compound  space group  theory  result
Cs2SrCo3F12  C2/m, #12  r2SCAN+U  quadrupole coupling size (Sr) 56.6 MHz; highest NQR line (Sr) 8.97 MHz
TiVMn  Imma, #74  r2SCAN meta-GGA  quadrupole coupling size (V) 3.01 MHz; highest NQR line (V) 0.644 MHz; field gradient Vzz (Mn) -2.66 ×10²¹ V/m²; field gradient's asymmetry (Mn) 0.22; quadrupole coupling size (Mn) 21.2 MHz; highest NQR line (Mn) 6.30 MHz
Hf3Zn2Al  P4/mmm, #123  r2SCAN meta-GGA  quadrupole coupling size (Al) 7.65 MHz; highest NQR line (Al) 2.30 MHz
ScHf2Pd4Si4  Immm, #71  r2SCAN meta-GGA  quadrupole coupling size (Hf) 854 MHz; highest NQR line (Hf) 167 MHz; field gradient Vzz (Pd) -3.82 ×10²¹ V/m²; field gradient's asymmetry (Pd) 0.23; quadrupole coupling size (Pd) 60.9 MHz; highest NQR line (Pd) 18.1 MHz
CaRu3B2  P6/mmm, #191  r2SCAN meta-GGA  quadrupole coupling size (Ru) 105 MHz; highest NQR line (Ru) 28.2 MHz; field gradient Vzz (B) -0.13 ×10²¹ V/m²; field gradient's asymmetry (B) 0.00; quadrupole coupling size (B) 0.132 MHz; highest NQR line (B) 0.066 MHz
Sc3Ir2PdSn3  P-62m  r2SCAN meta-GGA  quadrupole coupling size (Pd) 129 MHz; highest NQR line (Pd) 38.8 MHz; field gradient Vzz (Sn) 14.8 ×10²¹ V/m²; field gradient's asymmetry (Sn) 0.73
Y3GaS2  Immm, #71  r2SCAN meta-GGA  quadrupole coupling size (S) 0.340 MHz; highest NQR line (S) 0.173 MHz
Nb2MoB2  P4/mbm, #127  r2SCAN meta-GGA  quadrupole coupling size (Mo) 1.50 MHz; highest NQR line (Mo) 0.451 MHz; field gradient Vzz (B) -0.16 ×10²¹ V/m²; field gradient's asymmetry (B) 0.00; quadrupole coupling size (B) 0.153 MHz; highest NQR line (B) 0.077 MHz
Pt4CuGa  C2/m, #12  r2SCAN meta-GGA  quadrupole coupling size (Ga) 14.0 MHz; highest NQR line (Ga) 7.51 MHz
Mn3GeN  Pm-3m, #221  r2SCAN meta-GGA  quadrupole coupling size (Ge) 25.4 MHz; highest NQR line (Ge) 4.23 MHz; field gradient Vzz (N) 0.16 ×10²¹ V/m²; field gradient's asymmetry (N) 0.00; quadrupole coupling size (N) 0.078 MHz; highest NQR line (N) 0.058 MHz
TiVIr2  P4/mmm, #123  r2SCAN meta-GGA  quadrupole coupling size (V) 2.58 MHz; highest NQR line (V) 0.543 MHz
Na2LiMgH5  Cmc21  r2SCAN meta-GGA  quadrupole coupling size (Mg) 3.28 MHz; highest NQR line (Mg) 0.984 MHz
NbCoSi  Pnma, #62  r2SCAN meta-GGA  quadrupole coupling size (Co) 23.4 MHz; highest NQR line (Co) 5.02 MHz; field gradient Vzz (Si) 1.19 ×10²¹ V/m²; field gradient's asymmetry (Si) 0.69
La2Au3Zn4Al  P-4m2, #115  r2SCAN meta-GGA  quadrupole coupling size (Al) 7.62 MHz; highest NQR line (Al) 2.29 MHz
Fe3Pd4Cu  I4/mmm, #139  r2SCAN meta-GGA  quadrupole coupling size (Cu) 5.92 MHz; highest NQR line (Cu) 2.96 MHz
Al2(B3O7)(OH)  Pnma, #62  r2SCAN meta-GGA  quadrupole coupling size (H) 0.281 MHz; highest NQR line (H) 0.213 MHz